4H-SiC (space group P63mc), Pt on Si's site, 4H polytype, hexagonal (h) Si site, charge -1, 3 unpaired electrons, no free-carrier scattering, averaged over directions by HSE06 (partly with r2SCAN force constants) + T-matrix and Boltzmann transport (remark: the same calculation in r2SCAN missed its lab check on dopants that give free carriers; the defect's scattering is probably a little low; leaves out scattering by the defect's spin or reorientation; from a small supercell, whose images affect the defect strongly) → lattice thermal conductivity at 300 K (1e17 defects/cm³) 467 W/(m K), lattice thermal conductivity at 300 K (1e18 defects/cm³) 438 W/(m K), lattice thermal conductivity at 300 K (1e19 defects/cm³) 327 W/(m K), lattice thermal conductivity at 300 K (1e20 defects/cm³) 142 W/(m K)
AlN, interstitial W, neutral, 1e20 defects/cm³ by PBEsol (partly with r2SCAN force constants) + T-matrix and Boltzmann transport (remark: the same calculation in r2SCAN missed its lab check; from a small supercell, whose images affect the defect strongly) → lattice thermal conductivity at 300 K (perpendicular to c) 72.7 W/(m K), lattice thermal conductivity at 300 K (along c) 78.7 W/(m K)